Computed values

Calculations on the aqueous complexation reaction [Y(H2O)8]³⁺ + C2H3O2⁻ = [Y(C2H3O2)(H2O)6]²⁺ + 2 H2O (ligand, in any protonation state: acetate) with r2SCAN-D4/SMD//B3LYP-D4 with no outer waters (remark: the same calculation in ωB97M-V/SMD missed its lab check; the method's mean absolute error on like measurements is 8.8 log units) yield a log10 of the stability constant at 25 °C of 8.1.

With r2SCAN-D4//PBE0-D3(BJ), we obtain for the gas-phase reaction MoCpEt(CO)3 → MoCp(CO)3 + Et a BDE_298 of 157.9 kJ mol⁻¹.

Calculations on the gas-phase reaction InH3 + NH3 → InH2(NH2) + H2 with PBE0-D3(BJ) (remark: not checked against measurements; the barrier from the reactants' complex may be much higher) yield an enthalpy of activation, ΔH‡, at T = 298 K for a single step, with separated reactants as the zero of enthalpy of 64.4 kJ mol⁻¹ and an Eyring activation entropy of one step at 298 K and 1 bar, with separated reactants as reference of -131 J/(mol K).

With HSE06, we obtain for Mg-site Au (Au_Mg) in cubic MgO (magnesium oxide) (#225) a minimum Au–O interatomic distance in charge state +3 of 1.99 Å, a distance of the Au atom from the lattice site, charge +3 of 0.00 Å, a minimum Au–O interatomic distance in charge state +2 of 2.02 Å, a distance of the Au atom from the lattice site, charge +2 of 0.00 Å, a minimum Au–O interatomic distance in charge state +1 of 2.17 Å and a distance of the Au atom from the lattice site, charge +1 of 0.00 Å.